With PBEsol, we obtain for the band of the symmetric Si-C stretch of CH3 bonded to Si (mixed with the symmetric Si-O stretch of O bonded to two Si; one mode per cell) at the reacting site before the step O-SiMe3* + WF6 → O-WF5* + SiMe3F (earlier: SiMe3(NMe2) binds at O-H and loses NMe2 as HNMe2) on α-cristobalite SiO2(101) with 4.9 single silanols per nm² (1.6 nm² cell) (remark: such values missed their lab check in r2SCAN+rVV10; less sure, as it couples to atoms that were held) a harmonic frequency ω of 586 cm⁻¹.